{"compound": "NaGdOs3Si3", "space_group": "P4/nmm, No. 129", "method": "r²SCAN", "remark": "the magnetic order is undecided", "net magnetic moment μ [Bohr magnetons per atom]": 0.9}
{"compound": "NiFeTi3Mo17S39", "space_group": "P1", "method": "r²SCAN", "remark": "the magnetic order is undecided", "net magnetic moment μ [Bohr magnetons per atom]": 0.1}
{"compound": "PdO2", "space_group": "C2/m, No. 12", "method": "r²SCAN", "net magnetic moment μ [Bohr magnetons per atom]": 0.0}
{"compound": "Pd3B", "space_group": "Pnma, No. 62", "method": "r²SCAN", "net magnetic moment μ [Bohr magnetons per atom]": 0.0}
{"compound": "RbGaC9Te2", "space_group": "P21/c, No. 14", "method": "r²SCAN+rVV10", "net magnetic moment μ [Bohr magnetons per atom]": 0.0}
{"compound": "ordered In0.5Ga0.5As", "space_group": "F-43m, No. 216", "method": "r²SCAN+rVV10", "net magnetic moment μ [Bohr magnetons per atom]": 0.0}
{"compound": "LiClO4", "space_group": "Pnma, No. 62", "method": "r²SCAN", "net magnetic moment μ [Bohr magnetons per atom]": 0.0}
{"compound": "NiPd2Te4", "space_group": "P3m1, No. 156", "method": "vdW-DF-cx", "net magnetic moment μ [Bohr magnetons per atom]": 0.0}
{"compound": "Ti5O7", "space_group": "C2/m, No. 12", "method": "r²SCAN", "net magnetic moment μ [Bohr magnetons per atom]": 0.0}
{"compound": "L12 HfAl3", "method": "GGA-PBEsol", "net magnetic moment μ [Bohr magnetons per atom]": 0.0}
{"compound": "LuBiO4", "space_group": "C2/c", "method": "HSE06+D3", "net magnetic moment μ [Bohr magnetons per atom]": 0.0}
{"compound": "ScHf3N4", "space_group": "Cmmm, No. 65", "method": "r²SCAN", "net magnetic moment μ [Bohr magnetons per atom]": 0.0}
{"compound": "BaHf2Al20", "space_group": "Fd-3m, No. 227", "method": "r²SCAN", "net magnetic moment μ [Bohr magnetons per atom]": 0.0}
{"compound": "FrTh2As3", "space_group": "P63/mmc, No. 194", "method": "r²SCAN+rVV10", "net magnetic moment μ [Bohr magnetons per atom]": 0.0}
{"compound": "Fe7AlB6", "space_group": "Pmma, No. 51", "method": "r²SCAN", "net magnetic moment μ [Bohr magnetons per atom]": 1.0}
{"compound": "BiGaS3", "space_group": "P-3m1, No. 164", "method": "r²SCAN+rVV10", "net magnetic moment μ [Bohr magnetons per atom]": 0.0}